Si-doped GaSb (F-43m, 5.5×10²⁰ cm⁻³, 3.12% of Ga sites substituted), periodic doping, neutral charge state, lattice vectors held at pristine r2SCAN+rVV10 values, SOC off
functional: TASK on r2SCAN geometries
remark: not checked against measurements
dopant-induced shift of the lowest CBM sublevel: -0.135 eV
unfolding weight of the lowest-energy CBM sublevel: 76 %
E(2nd-lowest split CBM level, doped) − E_CBM(undoped): 0.106 eV
spectral weight of the second-lowest CBM-derived level: 22 %

InAlP₂ in space group P-4m2 doped to 1.4×10²¹ cm⁻³ with Te on the P sublattice (6.25% of sites), ordered alloy phase, periodic dopants in the neutral charge state, undoped r2SCAN lattice vectors, spin-orbit effects omitted
functional: LAK on r2SCAN geometries
remark: not checked against measurements
dopant-induced shift of the lowest CBM sublevel: -0.361 eV
unfolding weight of the lowest-energy CBM sublevel: 40 %
E(2nd-lowest split CBM level, doped) − E_CBM(undoped): 0.060 eV
spectral weight of the second-lowest CBM-derived level: 49 %
doping-induced conduction band edge shift ΔE_c for the third split level from the bottom: 0.221 eV
SW of the third-lowest conduction-band-edge sublevel: 9 %

zirconium-doped 2H-WSe₂ (P63/mmc) at a doping level of 6.7×10²⁰ atoms/cm³ (4.17% W-site substitution), bulk layered material, ordered neutral dopants, lattice constants fixed at pristine r2SCAN+rVV10 values, SOC neglected
functional: HSE06 on r2SCAN+rVV10 geometries
remark: not checked against measurements; its carriers are neither clearly free nor bound
dopant-induced shift of the lowest CBM sublevel: -0.021 eV
unfolding weight of the lowest-energy CBM sublevel: 36 %
E(2nd-lowest split CBM level, doped) − E_CBM(undoped): 0.052 eV
spectral weight of the second-lowest CBM-derived level: 32 %
doping-induced conduction band edge shift ΔE_c for the third split level from the bottom: 0.126 eV
SW of the third-lowest conduction-band-edge sublevel: 28 %

SiGe (F-43m) with V on 6.25% of the Si sites (1.5×10²¹ cm⁻³), ordered alloy, periodic array of neutral dopants, at the undoped r2SCAN lattice, no spin-orbit coupling
functional: HSE06 on r2SCAN geometries
remark: not checked against measurements; its carriers are neither clearly free nor bound
doping-induced shift of the lowest majority-spin CBM sublevel: 0.021 eV
spectral weight of the lowest CBM-derived majority-spin level: 66 %
ΔE on doping (2nd-lowest sublevel of the split CB edge, majority spin): 0.583 eV
share of spectral weight in the second-lowest sublevel of the split CBM, majority spin: 24 %